DFT results

reaction N2H4* → 2 NH2* on Ru(10-15) precovered with 2.4 Me-amd per nm², 1.69 nm² cell, Me-amd: N,N'-dimethylacetamidinate by rev-vdW-DF2 -> N–N distance at the transition state (breaking bond) 1.89 Å, magnitude of the imaginary frequency at the transition state in the rigid-slab approximation 390 cm⁻¹, net charge on the adsorbate at the saddle point (Bader partitioning) -0.13 e, change in forward activation energy on including zero-point energy -0.10 eV
splitting of surface-bound N2H4 into 2 surface-bound NH2 fragments on the (110) face of molybdenum already carrying 12.5 CO per square nanometer, in-plane cell area 1.12 nm² by rev-vdW-DF2 -> N–N distance at the transition state (breaking bond) 2.00 Å, magnitude of the imaginary frequency at the transition state in the rigid-slab approximation 516 cm⁻¹, net charge on the adsorbate at the saddle point (Bader partitioning) -0.15 e, change in forward activation energy on including zero-point energy -0.15 eV
loss of one N atom from adsorbed NH2N to the Ir(100) surface, leaving NH2* and N* by rev-vdW-DF2 -> N–N distance at the transition state (breaking bond) 1.90 Å, magnitude of the imaginary frequency at the transition state in the rigid-slab approximation 374 cm⁻¹, net charge on the adsorbate at the saddle point (Bader partitioning) -0.58 e, change in forward activation energy on including zero-point energy -0.05 eV